hybrid DFT (HSE06) run on TaZn3 in P63/mmc, niobium dopant on a tantalum site (site 2 of 2), 1 out of 12 finished: substitution energy = -0.42 eV